Relaxed structures from a DFT study of N2 adsorbed on bare Ni(111)

They can include metastable forms and reference structures, such as a clean host or a free molecule. Learned potentials proposed many of the starting structures, and made any amorphous part.

A slab (N2Ni64, net moment 49.9 μB), relaxed in r2SCAN+rVV10 with the first 32 atoms held:
66
Lattice="9.8011 0 0 -4.9006 8.488 0 0 0 23" pbc="T T F"
Ni 0 1.415 5
Ni 2.45 1.415 5
Ni 4.901 1.415 5
Ni 7.351 1.415 5
Ni -1.225 3.537 5
Ni 1.225 3.537 5
Ni 3.675 3.537 5
Ni 6.126 3.537 5
Ni -2.45 5.659 5
Ni 0 5.659 5
Ni 2.45 5.659 5
Ni 4.901 5.659 5
Ni -3.675 7.781 5
Ni -1.225 7.781 5
Ni 1.225 7.781 5
Ni 3.675 7.781 5
Ni 1.225 0.707 7.001
Ni 3.675 0.707 7.001
Ni 6.126 0.707 7.001
Ni 8.576 0.707 7.001
Ni 0 2.829 7.001
Ni 2.45 2.829 7.001
Ni 4.901 2.829 7.001
Ni 7.351 2.829 7.001
Ni -1.225 4.951 7.001
Ni 1.225 4.951 7.001
Ni 3.675 4.951 7.001
Ni 6.126 4.951 7.001
Ni -2.45 7.073 7.001
Ni 0 7.073 7.001
Ni 2.45 7.073 7.001
Ni 4.901 7.073 7.001
Ni 4.914 0.008 9.016
Ni -1.215 2.115 8.987
Ni 1.242 2.115 8.987
Ni 3.7 2.108 9.014
Ni 6.127 2.107 9.016
Ni -2.439 4.233 8.986
Ni 0.013 4.237 8.987
Ni 2.465 4.234 8.987
Ni 4.914 4.234 8.989
Ni -3.663 6.359 8.988
Ni -1.21 6.362 8.986
Ni 1.236 6.361 8.987
Ni 3.689 6.359 8.989
Ni -4.888 8.48 8.989
Ni -2.435 8.482 8.989
Ni 2.46 8.482 8.989
Ni 0.021 1.403 10.974
Ni 2.444 1.402 10.963
Ni 7.4 1.401 10.964
Ni -1.201 3.527 10.972
Ni 1.244 3.526 10.973
Ni 3.684 3.549 10.963
Ni 6.159 3.548 10.962
Ni -2.429 5.647 10.972
Ni 0.021 5.644 10.972
Ni 2.471 5.647 10.974
Ni 4.922 5.652 10.975
Ni -1.218 7.747 10.962
Ni 1.262 7.745 10.964
Ni -3.658 7.767 10.976
Ni 3.701 7.766 10.976
Ni 4.922 1.403 11.135
N 4.922 1.404 12.946
N 4.919 1.402 14.054

A slab (N2Ni64, net moment 39.4 μB), relaxed in rev-vdW-DF2 with the first 32 atoms held:
66
Lattice="9.8913 0 0 -4.9457 8.5661 0 0 0 23.2116" pbc="T T F"
Ni 0 1.428 5.046
Ni 2.472 1.428 5.046
Ni 4.946 1.428 5.046
Ni 7.419 1.428 5.046
Ni -1.236 3.57 5.046
Ni 1.236 3.57 5.046
Ni 3.709 3.57 5.046
Ni 6.182 3.57 5.046
Ni -2.473 5.711 5.046
Ni 0 5.711 5.046
Ni 2.473 5.711 5.046
Ni 4.946 5.711 5.046
Ni -3.709 7.853 5.046
Ni -1.236 7.853 5.046
Ni 1.236 7.853 5.046
Ni 3.709 7.853 5.046
Ni 1.236 0.714 7.065
Ni 3.709 0.714 7.065
Ni 6.182 0.714 7.065
Ni 8.655 0.714 7.065
Ni 0 2.855 7.065
Ni 2.472 2.855 7.065
Ni 4.946 2.855 7.065
Ni 7.419 2.855 7.065
Ni -1.236 4.997 7.065
Ni 1.236 4.997 7.065
Ni 3.709 4.997 7.065
Ni 6.182 4.997 7.065
Ni -2.473 7.138 7.065
Ni 0 7.138 7.065
Ni 2.473 7.138 7.065
Ni 4.946 7.138 7.065
Ni -1.229 2.141 9.073
Ni 1.238 2.141 9.073
Ni 3.713 2.138 9.075
Ni 6.188 2.138 9.076
Ni -2.467 4.28 9.073
Ni 0.005 4.297 9.105
Ni 2.476 4.28 9.073
Ni 4.95 4.281 9.075
Ni -3.701 6.422 9.073
Ni -1.217 6.413 9.105
Ni 1.226 6.412 9.105
Ni 3.71 6.422 9.072
Ni -4.941 8.563 9.074
Ni -2.467 8.559 9.073
Ni 0.004 8.562 9.073
Ni 2.476 8.559 9.073
Ni 0.004 1.421 11.072
Ni 2.477 1.424 11.071
Ni 4.95 1.43 11.073
Ni 7.424 1.424 11.072
Ni -1.248 3.544 11.061
Ni 1.258 3.543 11.062
Ni 3.719 3.563 11.074
Ni 6.182 3.563 11.073
Ni -2.497 5.706 11.061
Ni 2.505 5.704 11.062
Ni 4.95 5.708 11.071
Ni -3.709 7.851 11.073
Ni -1.244 7.874 11.062
Ni 1.251 7.872 11.062
Ni 3.716 7.851 11.072
Ni 0.004 5.707 11.256
N 0.006 5.697 13.058
N 0.004 5.691 14.174

A slab (N2Ni64, net moment 39.4 μB), relaxed in vdW-DF2 with the first 32 atoms held:
66
Lattice="10.2343 0 0 -5.1172 8.8632 0 0 0 24.0166" pbc="T T F"
Ni 0 1.478 5.221
Ni 2.558 1.478 5.221
Ni 5.118 1.478 5.221
Ni 7.676 1.478 5.221
Ni -1.279 3.693 5.221
Ni 1.279 3.693 5.221
Ni 3.837 3.693 5.221
Ni 6.397 3.693 5.221
Ni -2.558 5.909 5.221
Ni 0 5.909 5.221
Ni 2.558 5.909 5.221
Ni 5.118 5.909 5.221
Ni -3.837 8.125 5.221
Ni -1.279 8.125 5.221
Ni 1.279 8.125 5.221
Ni 3.837 8.125 5.221
Ni 1.279 0.738 7.31
Ni 3.837 0.738 7.31
Ni 6.397 0.738 7.31
Ni 8.955 0.738 7.31
Ni 0 2.954 7.31
Ni 2.558 2.954 7.31
Ni 5.118 2.954 7.31
Ni 7.676 2.954 7.31
Ni -1.279 5.17 7.31
Ni 1.279 5.17 7.31
Ni 3.837 5.17 7.31
Ni 6.397 5.17 7.31
Ni -2.558 7.386 7.31
Ni 0 7.386 7.31
Ni 2.558 7.386 7.31
Ni 5.118 7.386 7.31
Ni 0 -0.001 9.387
Ni -1.276 2.219 9.385
Ni 1.276 2.219 9.385
Ni 3.837 2.215 9.389
Ni 6.398 2.215 9.389
Ni -2.556 4.432 9.385
Ni 2.557 4.432 9.385
Ni 5.117 4.432 9.389
Ni 0.001 4.453 9.429
Ni -3.833 6.648 9.385
Ni -1.26 6.636 9.431
Ni 1.261 6.636 9.429
Ni 3.834 6.648 9.384
Ni -2.557 8.858 9.385
Ni 0 8.861 9.385
Ni 2.558 8.858 9.385
Ni -1.3 3.667 11.441
Ni 1.297 3.666 11.442
Ni -2.595 5.908 11.441
Ni 2.591 5.906 11.441
Ni -1.297 8.156 11.441
Ni 1.291 8.155 11.441
Ni -0.002 1.474 11.455
Ni 2.556 1.478 11.455
Ni 5.115 1.485 11.457
Ni 7.674 1.478 11.456
Ni 3.842 3.69 11.458
Ni 6.388 3.69 11.457
Ni 5.115 5.91 11.455
Ni -3.844 8.128 11.456
Ni 3.839 8.128 11.455
Ni -0.003 5.91 11.683
N 0.003 5.905 13.561
N 0.003 5.904 14.675

A slab (N2Ni64, net moment 41.6 μB), relaxed in RPBE with the first 32 atoms held:
66
Lattice="10.0491 0 0 -5.0245 8.7028 0 0 0 23.5819" pbc="T T F"
Ni 0 1.451 5.126
Ni 2.512 1.451 5.126
Ni 5.025 1.451 5.126
Ni 7.537 1.451 5.126
Ni -1.256 3.627 5.126
Ni 1.256 3.627 5.126
Ni 3.768 3.627 5.126
Ni 6.281 3.627 5.126
Ni -2.512 5.802 5.126
Ni 0 5.802 5.126
Ni 2.512 5.802 5.126
Ni 5.025 5.802 5.126
Ni -3.768 7.978 5.126
Ni -1.256 7.978 5.126
Ni 1.256 7.978 5.126
Ni 3.768 7.978 5.126
Ni 1.256 0.725 7.178
Ni 3.768 0.725 7.178
Ni 6.281 0.725 7.178
Ni 8.793 0.725 7.178
Ni 0 2.901 7.178
Ni 2.512 2.901 7.178
Ni 5.025 2.901 7.178
Ni 7.537 2.901 7.178
Ni -1.256 5.076 7.178
Ni 1.256 5.076 7.178
Ni 3.768 5.076 7.178
Ni 6.281 5.076 7.178
Ni -2.512 7.252 7.178
Ni 0 7.252 7.178
Ni 2.512 7.252 7.178
Ni 5.025 7.252 7.178
Ni -1.247 2.175 9.215
Ni 1.26 2.175 9.214
Ni 3.775 2.172 9.217
Ni 6.288 2.171 9.217
Ni -2.504 4.348 9.214
Ni 2.518 4.348 9.214
Ni 5.031 4.348 9.217
Ni -3.757 6.524 9.214
Ni 3.771 6.524 9.214
Ni -5.018 8.699 9.215
Ni -2.504 8.695 9.214
Ni 0.007 8.697 9.214
Ni 2.517 8.695 9.214
Ni 0.007 4.367 9.252
Ni -1.233 6.514 9.252
Ni 1.246 6.513 9.252
Ni 0.009 1.441 11.239
Ni 2.521 1.445 11.239
Ni 7.547 1.445 11.24
Ni 5.034 1.452 11.241
Ni -1.263 3.598 11.229
Ni 1.283 3.597 11.23
Ni 3.784 3.618 11.242
Ni 6.285 3.618 11.241
Ni -2.533 5.795 11.229
Ni 2.552 5.793 11.23
Ni 5.034 5.797 11.239
Ni -3.763 7.975 11.24
Ni -1.26 8 11.229
Ni 1.277 7.998 11.229
Ni 3.781 7.974 11.239
Ni 0.009 5.798 11.46
N 0.014 5.8 13.288
N 0.016 5.802 14.41
